Simulation summary

tetragonal Cu4Cl2IBr [I-4] | GFN1-xTB (tight binding) | Debye temperature from elastic constants: 201.5 K
orthorhombic WN [Pnma] | r2SCAN | Debye temperature from elastic constants: 558.2 K
Ir2Pt [P-3m1] | PBEsol | Debye temperature from elastic constants: 378.0 K
orthorhombic TiCo6Al5 [Cmmm] | PBEsol | Debye temperature from elastic constants: 571.4 K
monoclinic MnCr2Co3 [C2/m] | PBEsol | Debye temperature from elastic constants: 649.2 K
Co2MnAl4 [I4mm] | r2SCAN (remark: not the ground state; doubtful) | Debye temperature from elastic constants: 542.9 K
orthorhombic Cs3KPd2H4 [Amm2] | PBEsol | Debye temperature from elastic constants: 124.0 K
monoclinic Sr2Au2InGa5 [C2] | PBEsol | Debye temperature from elastic constants: 230.0 K
tetragonal Rb2GeBr2I2 [I4/mmm] | HSE06 | Debye temperature from elastic constants: 131.1 K
orthorhombic Y2Sc2BiSe3 [Cmmm] | HSE06 | Debye temperature from elastic constants: 295.8 K
tetragonal VCuSn2 [P4/mmm] | r2SCAN (remark: not the ground state; doubtful) | Debye temperature from elastic constants: 207.4 K
orthorhombic Ta5Mo3N8 [Amm2] | r2SCAN | Debye temperature from elastic constants: 584.7 K